[harmonic transition-state theory on RPBE//rev-vdW-DF2] cleavage of oxygen from surface-bound CH3CO, with CH3C and O both staying adsorbed, on NiAl(100) terminated by aluminum: log10 of the forward rate constant in s⁻¹ (200 °C) = 9.8, log10 of the forward rate constant in s⁻¹ (300 °C) = 10.4, log10 of the forward rate constant in s⁻¹ (400 °C) = 10.8, log10 of the backward rate constant in s⁻¹ (300 °C, per site at unit coverages) = 1.5
[PBEsol on HSE06 geometries] alpha-quartz silicon(IV) oxide [P3221, No. 154], complex formed by the lithium interstitial and oxygen-site carbon, charge 0, spin 1/2, about C1 symmetry, nucleus: Si with 3 O at 1.60 to 1.66 Å and 1 C at 1.86 Å, part of the defect, 1.86 Å from the atom with the most spin: net spin on the atom (in its Voronoi cell) = 0.015 electrons
[RPBE on r2SCAN geometries] rhodium monosilicide [Pnma, No. 62], iron interstitial (remark: not checked against measurements): solution energy (against bulk Fe) = 2.00 eV
[DFT (r2SCAN)] an extra Re atom in amorphous TiSi, relaxed from the largest voids, mean over sites (remark: a learned potential made the glass): Bader charge of Re (at rest) = -1.18 e, Bader volume of Re (at rest) = 20.3 Å³, magnetic moment of Re (at rest) = 0 μB, distance from Re to its nearest atom (at rest) = 2.42 Å
[ωB97M-V/C-PCM//B3LYP-D4] aqueous cleavage of the Ge-O bond of Ge(GeH3)(OH)2-OGeH3 (a cluster model of germanium's native oxide) by H2O2 (keeping its O-O bond), 3 further explicit waters, etchant at 1 mol/L, associative path (remark: this method missed its lab check; in ωB97M-V/SMD it lies below a neighboring minimum, so is no barrier from that side): Gibbs energy of the first transition state relative to the separated reactants (Ge-O forms and 2 H transfers, 25 °C) = 75.4 kJ/mol, Gibbs energy of the second transition state relative to the separated reactants (H transfer, 25 °C) = 67.5 kJ/mol, Gibbs energy of the third transition state relative to the separated reactants (Ge-O breaks, 25 °C) = 37.5 kJ/mol
[r2SCAN+rVV10//rev-vdW-DF2] the reaction CH3CH(CH3)OH* → CH3CH(CH3)O* + H* on Ru(0001) precovered with 1.3 dmbd per nm², 1.59 nm² cell, dmbd: 2,3-dimethylbutadiene (remark: the same calculation in rev-vdW-DF2 missed its lab check on clean surfaces' barriers): activation barrier from the adsorbed reactant = 0.56 eV
[HISS] an O vacancy near the interface of amorphous Al2O3 on monolayer WSe2, 5.8 Å into the amorphous Al2O3 from interface 1, at a site bonded to 4 Al (remark: one site in one model; an unsure charge correction; a lower structure may be missing; the same calculation in HSE06 missed its lab check): effective correlation energy U (charge +1) = -1.44 eV
[DFT (r2SCAN)] amorphous phase of InGaZnO4 (3 K/ps quench), O atom (bonded to 1 In, 1 Ga and 1 Zn; 3.08 Å from the defect) at an O vacancy with one H 3.7 Å away (charge -1; as H on metal; the missing O was bonded to 1 In, 1 Ga and 2 Zn; the metals nearest to the vacant site are Ga at 1.2 Å, Ga at 1.7 Å, Ga at 2.8 Å, Zn at 3.0 Å and In at 3.3 Å) (remark: not checked against measurements; a learned potential made the glass; it may ionize in a larger cell; metals trap two of the electrons, and in HSE06 such forms are almost never as stable as charge +1; without the cell's charged background, about 0.2 eV higher per unit of positive charge; with the core hole its sign may differ): initial-state O 1s binding-energy shift (relative to its element's mean in the defect-free film) = -0.47 eV, initial-state O 1s binding-energy shift (relative to the same atom without the defect) = -0.23 eV
[harmonic transition-state theory on rev-vdW-DF2] reaction AlCpCl* → Al(Cp)* + Cl* on Al/Cu-terminated θ-CuAl2(101) (remark: this method missed its lab check on barriers): log10 of the forward rate constant in s⁻¹ (200 °C) = 11.7, log10 of the forward rate constant in s⁻¹ (300 °C) = 11.8, log10 of the forward rate constant in s⁻¹ (400 °C) = 11.9, log10 of the backward rate constant in s⁻¹ (300 °C, per site at unit coverages) = 11.4
[DD-r2SCAN] zinc-blende GaP [F-43m], vanadium (V, which isn't a vacancy) on Ga's site, net spin 2 μB at charge 0 and 3 μB at charge -1 (remark: such values missed their lab check): vertical emission energy if radiative (electron capture at charge 0) = 0.53 eV, vertical photoionization energy (electron release from charge -1) = 0.91 eV, vertical emission energy if radiative (hole capture at charge -1) = 1.45 eV, vertical photoionization energy (hole release from charge 0) = 1.83 eV
[rev-vdW-DF2] SiH3N(CH3)2 adsorbed on Ni/Si-terminated NiSi(111) precovered with 1.9 Me-amd per nm², 1.54 nm² cell, Me-amd: N,N'-dimethylacetamidinate (remark: this method missed its lab check on clean surfaces; the layer rearranges into a higher form than its reference, and a lower one may exist; an adsorbed state may be short-lived; the search may have missed a lower arrangement of the layer): adsorption energy (negative if bound) = -0.98 eV
[DFT (r2SCAN)] N substituting for O near the a-Al2O3/a-InGa3Zn2O8 interface, 6.3 Å into the amorphous InGa3Zn2O8 from interface 1 (remark: one site in one model; one charge is only metastable; includes a wider rearrangement of the stack; an unsure charge correction; its depth differs with its charge; the same calculation in HSE06 missed its lab check): transition level above valence band of amorphous InGa3Zn2O8 (+3/+2) = 3.32 eV